Calculated properties

Ga₄AuNi₅ in P4/mmm, No. 123 by DFT-r2SCAN => nearest neighbours (Ni–Ga) 2.43 Å, nearest neighbours (Ni–Au) 2.70 Å
GaMn₃ in Fm-3m, No. 225 by DFT-r2SCAN => log moment slope with log volume 0.57, hydrostatic bulk modulus 93.1 GPa
InCdCsCl₆ in P312, No. 149 by r2SCAN+rVV10 => electron mass (in the ab plane) 0.77 m_e, electron mass (along c) 0.75 m_e
IrMo₂Ta₃ in Cmmm, No. 65 by DFT-r2SCAN => interband ε2 (3 eV) 18, interband ε2 (5 eV) 15
FeVB₄ in P6/mmm, No. 191 by DFT-r2SCAN => bulk modulus 231 GPa
AuSe₂ in P2₁/m, No. 11 by DFT-r2SCAN => formation energy -0.06 eV per atom
ZnPt₂Pd in P2₁/m, No. 11 by DFT-r2SCAN => states at Fermi level with spin-orbit coupling 0.70 per eV per atom
Sr₃SeS₂ in P-3m1, No. 164 by r2SCAN + SOC => valence split off energy 0.25 eV, valence spin splitting 0.00 meV, valence spin splitting coefficient α 0.00 eV Å, conduction spin splitting 0.00 meV, conduction spin splitting coefficient α 0.00 eV Å
C11H10N2O4 in P-1 by r2SCAN+rVV10 => volume 9.6 Å³ per atom
ZnAu₆Pd₅ in Cmmm, No. 65 by DFT-r2SCAN => mean Bader basin volume (Pd) 15.3 Å³, mean Bader basin volume (Au) 17.5 Å³, mean Bader basin volume (Zn) 11.2 Å³
CrLiCs₂I₆ in P-3m1, No. 164 by r2SCAN+U+rVV10 => hole mass (in the ab plane) 0.84 m_e, hole mass (along c) 1.6 m_e
Co₄TaSc₃ in Pmmm, No. 47 by DFT-r2SCAN => states at the Fermi level 0.32 per eV per atom
Pd5Au2Zn2 in C2/m by DFT-r2SCAN => permittivity at 633 nm (ε1) -8.2, permittivity at 633 nm (ε2) 19
MgSi₂B₁₂ in Pnma, No. 62 by r2SCAN shifted to the HSE06 gap => calculated onset above band gap 0.47 eV, onset of direct absorption at 10 per μm 3.63 eV, direct absorption at 589 nm 0.00 per μm, efficiency of an ideal solar cell 0.5 μm thick by direct absorption 3.3 %
InPdY in Pnma, No. 62 by DFT-r2SCAN => absorption of a small sphere in water (400 to 700 nm) 21 μm²/μm³, absorption of a small sphere in water (700 to 1350 nm) 5.4 μm²/μm³
AlGaLi₂S₄ in I-4, No. 82 by DFT-r2SCAN => nearest neighbours (Al–S) 2.26 Å, nearest neighbours (Ga–S) 2.28 Å, nearest neighbours (Li–S) 2.43 Å
Ba3Th2NpN6 in C2/m by DFT-r2SCAN => sizes of spin moments (with spin-orbit coupling, Np) 1.73 μB
Y3Ni2Zn9 in Immm by DFT-r2SCAN => nearest neighbours (Zn–Zn) 2.48 Å, nearest neighbours (Ni–Zn) 2.50 Å, nearest neighbours (Y–Ni) 2.94 Å, nearest neighbours (Y–Zn) 2.94 Å
BaBr₂O₆ in C2/c, No. 15 by DFT-r2SCAN => elastic constant (C11) 65.5 GPa, elastic constant (C12) 21.3 GPa, elastic constant (C13) 14.4 GPa, elastic constant (C22) 21.6 GPa, elastic constant (C23) 8.5 GPa, elastic constant (C33) 56.7 GPa
YRh4Zn3 in P4/mmm by DFT-r2SCAN => electrons per atom (filled shells, Y 4d) 2.3, band centre from the Fermi level (filled shells, Y 4d) -2.65 eV, electrons per atom (filled shells, Rh 4d) 8.6, band centre from the Fermi level (filled shells, Rh 4d) -1.94 eV, electrons per atom (filled shells, Zn 3d) 10, band centre from the Fermi level (filled shells, Zn 3d) -6.71 eV
SnHfMn₂O₆ in R3, No. 146 by r2SCAN+U => electrons per atom (filled shells, Mn 3d) 5.2, band centre from the valence band top (filled shells, Mn 3d) -2.18 eV, electrons per atom (filled shells, Hf 5d) 1.7, band centre from the valence band top (filled shells, Hf 5d) -4.32 eV, electrons per atom (filled shells, Sn 5s) 0.6, band centre from the valence band top (filled shells, Sn 5s) -7.45 eV
Ti3Fe2In in P4/mmm by DFT-r2SCAN => electrons per atom (filled shells, Ti 3d) 2.9, band centre from the Fermi level (filled shells, Ti 3d) -1.93 eV, electrons per atom (filled shells, Fe 3d) 6.8, band centre from the Fermi level (filled shells, Fe 3d) -2.17 eV, electrons per atom (filled shells, In 5s) 1.1, band centre from the Fermi level (filled shells, In 5s) -6.43 eV
Sn₂PbSe₂S in Fmm2, No. 42 by DFT-HSE06 => calculated least direct gap 0.29 eV, calculated band gap with spin-orbit coupling 0.00 eV
Mn₂LiCs₃Br₉ in P-3m1, No. 164 by r2SCAN+U+rVV10 => formation energy -1.59 eV per atom